{"compound": "HgCaOSe", "space_group": "P3m1, trigonal", "method": "GGA-PBEsol", "remark": "doubtful: the gap is so narrow that the bands may be inverted", "hole mass (harmonic mean over directions) [m_e]": 0.145}
{"compound": "CoNi3Si8", "space_group": "Pmmm, orthorhombic", "system": "[001]–[100] shear strain: +1.12%", "method": "LDA", "energy relative to the unstrained cell [meV/atom]": 0.134, "shear stress [GPa]": 0.319}
{"compound": "NaMgAs", "space_group": "P4/nmm, tetragonal", "system": "-1% strain applied along the [100] axis", "method": "GGA-PBEsol", "lowest optical phonon at the zone centre (negative if imaginary) [cm⁻¹]": 89.47}
{"compound": "Pb2O3", "space_group": "Cmcm, orthorhombic", "system": "-2% strain applied along the [100] axis", "method": "GGA-PBEsol", "longest distance from Pb to its first shell of neighbours [Å]": 2.868, "mean transverse strain [%]": 0.481}